Calculated properties

PBEsol predicts that ScHfN in P-6m2, no. 187 has an E_f of -1.3 eV/atom.

PET-OMAD-S (machine-learned potential) gives ZrMoSiGe in Pmm2 (remark: doubtful: it relaxed to a cell whose proportions differ from the given one's by over 8%) an incompressibility of 136 GPa.

BEEF-vdW predicts that Mg2PbSiAs4 in I-4, no. 82 has an E_f of -0.2 eV/atom.

PBEsol gives Cs2CaGeCl6 in Fm-3m, no. 225 (remark: without LO-TO splitting) a highest-frequency Γ mode without LO–TO splitting of 270 cm-1.

LDA gives Na2SrPbBr6 in R3, no. 146 a cell volume per atom of 31 Å³ per atom.

SevenNet-l3i5 (machine-learned potential) gives Mg3CoMn6O16 in P3m1, no. 156 (remark: not the ground state) an isotropic aggregate VS of 3.537 km s⁻¹ and a Debye temperature from elastic constants of 535.5 K.

r2SCAN+D3(BJ) gives NS2 in Im-3, no. 204 a cell volume per atom of 21 Å³ per atom.

Experiment gives unstrained SiC (3C, F-43m) a smallest direct gap of 6.0 eV (298 K). HSE06 predicts that 8H-SiC in P63mc, no. 186 ((0001) biaxial strain, ε = +0.5%) has a calculated smallest valence-to-conduction band gap at the same k-point of 3.878 eV.